TaSi2 (P6222), Cr on Ta's site by optB86b-vdW on r²SCAN geometries => atomic magnetic moment of chromium 0 Bohr magnetons
Mo$_3$Al (Pm$\bar{3}$n), Cr replacing Al (Cr$_{\mathrm{Al}}$) by optB86b-vdW on r²SCAN geometries => atomic magnetic moment of chromium 0.79 Bohr magnetons
TiB2 (P6/mmm), Cr migration by the vacancy mechanism, on Ti's site, paired with a vacancy of Ti by optB86b-vdW on r²SCAN geometries => magnetic moment of Cr in the lowest-energy state 0 Bohr magnetons
CoSi$_2$ (Fm$\bar{3}$m), interstitial Cr (Cr$_{\mathrm{i}}$) by PBEsol on r²SCAN geometries => atomic magnetic moment of chromium 1.11 Bohr magnetons
MoN (Pnma), vacancy-mediated migration of Cr, substituting for Mo, with an Mo vacancy partner, cell setting b < c < a by PBEsol on r²SCAN geometries => μ(Cr) at the transition state 0.3 Bohr magnetons
TiSi (Pnma), vacancy-mediated migration of Cr, substituting for Ti, with an Ti vacancy partner, cell setting b < c < a by RPBE on r²SCAN geometries => μ(Cr) at the transition state 1.84 Bohr magnetons
MoP (P$\bar{6}$m2), Cr diffusing interstitially by RPBE on r²SCAN geometries => μ(Cr) at the transition state 0.75 Bohr magnetons